When randomly placed S atoms on N sites in Ta2N (P-3m1) (12.1 per 100 lattice sites, or 36% of the N sites, atoms at rest, averaged over directions) is calculated with PBEsol + Kubo-Greenwood (remark: not checked against measurements), the residual resistivity ρ0 is 68.2 μΩ·cm and the ratio of residual resistivity ρ0 to defect content is 5.6 μΩ cm per % of sites.

We ran HSE06 on r²SCAN+rVV10 geometries on a 5-layer stack of WS2 in AbA CaC AbA CaC AbA stacking (sites lettered from the bottom, anions in capitals) (remark: not checked against measurements) and found that its E_VBM(Γ) − E_vac (top side) is -5.546 eV, its layer 1 character of the valence-band maximum (bottom layer = 1) is 6 %, its layer 2 character of the valence-band maximum (bottom layer = 1) is 25 %, its layer 3 character of the valence-band maximum (bottom layer = 1) is 40 %, its layer 4 character of the valence-band maximum (bottom layer = 1) is 25 % and its layer 5 character of the valence-band maximum (bottom layer = 1) is 6 %.

We ran ωB97M-V//ωB97X-D3(BJ) on the gas-phase dissociation HfCp2H⁻ → HfCpH⁻ + Cp (remark: not checked against measurements; a ground state's spin is unsure; more diffuse functions might bind the anion more) and found that its dissociation energy at 0 K is 4.66 eV.

We ran RPBE//rev-vdW-DF2 on the reaction N2H4* → 2 NH2* on Mo(110) precovered with 12.5 NH per nm² (1.12 nm² cell) (remark: the barrier may be too high, as the path starts above the reactants' lowest state) and found that its reverse reaction barrier with respect to separately adsorbed products is 3.44 eV, its transition-state level on the energy profile, with the gas-phase reactant as zero is 1.56 eV and its difference in gas-referenced transition-state energy between the covered and clean surfaces (covered − clean) is 2.21 eV.

We ran r²SCAN+rVV10 with spin–orbit coupling on free-standing single layer of 1T-ZrS2 with one adsorbed sulfur atom (remark: such values missed their lab check) and found that its (2+/0) level relative to the valence band maximum is -0.04 eV, its (2+/0) level's depth below the conduction band minimum is 1.54 eV, its position of the +2/0 defect transition level relative to E_vac is -6.80 eV, its (0/2-) level relative to the valence band maximum is 1.57 eV, its (0/2-) level's depth below the conduction band minimum is -0.08 eV and its position of the 0/-2 defect transition level relative to E_vac is -5.19 eV.

When gaseous BrF (name: bromine monofluoride) is calculated with binary-encounter-Bethe (BEB) theory on Hartree-Fock orbitals with an ωB97M-V threshold (remark: not checked against measurements), the electron-impact TICS at 100 eV is 4.64 Å², the electron-impact TICS at 200 eV is 3.80 Å², the electron-impact TICS at 500 eV is 2.30 Å² and the electron-impact TICS at 1000 eV is 1.41 Å².

When CH3I adsorbed on Al/Ni-terminated NiAl(110) is calculated with rev-vdW-DF2 (remark: this method missed its lab check on binding energies), the harmonic ΔG_ads at 200 °C, 10 Pa is 0.59 eV, the harmonic ΔG_ads at 300 °C, 10 Pa is 0.81 eV and the harmonic ΔG_ads at 400 °C, 10 Pa is 1.02 eV.

We ran transition-state theory on r²SCAN+rVV10 on butyl(dimethylamino)dimethylsilane adsorbed on bare Ru(0001) (1.01 nm² cell, gas at 10 Pa) (remark: crowded by its periodic images) and found that its lg θeq for molecular adsorption at 250 °C, with no reactions considered is 0.0.